Compound & Symmetry & System & Functional & Result \\
\hline
Sb4Te3 & C2/m & - & HSE06 & theoretical electronic gap between occupied and empty levels 0.020 eV \\
orthorhombic Al$_{2}$In$_{4}$P$_{5}$As & Pmm2, no. 25 & point defect Pb$_\text{Al}$ (site 1 of 2), 1 in 4 & HSE06 & theoretical electronic gap between occupied and empty levels 0.000 eV \\
monoclinic SbP$_{5}$ & Cm, no. 8 & point defect Ge$_\text{P}$ (site 2 of 5), 1 in 30 & HSE06+D3(BJ) & theoretical electronic gap between occupied and empty levels 0.000 eV \\
trigonal SbTe & P$\bar{3}$m1, no. 164 & - & BEEF-vdW & theoretical electronic gap between occupied and empty levels 0.000 eV \\
thortveitite-type indium digermanate & C2/m, no. 12 & point defect Li$_\text{In}$, 1 in 6 & HSE06 & theoretical electronic gap between occupied and empty levels 1.738 eV; M$_{tot}$ per cell 2 μB; largest local spin magnetic moment μ$_{spin}$ 0.749 μB \\
trigonal Cs$_{2}$TeO$_{3}$ (caesium tellurite) & P3, no. 143 & point defect Ga$_\text{Te}$, 1 in 6 & DD-r2SCANH & theoretical electronic gap between occupied and empty levels 3.233 eV; M$_{tot}$ per cell 1 μB; largest local spin magnetic moment μ$_{spin}$ 0.289 μB \\
InSiTe3 & P-31m & Mo substituting for In, 1 in 6 & LDA & theoretical electronic gap between occupied and empty levels 0.030 eV \\
Ca2VMnO7 & Cm & neutral O vacancy (site 3 of 5), 33-atom cell & optB88-vdW & theoretical electronic gap between occupied and empty levels 0.736 eV \\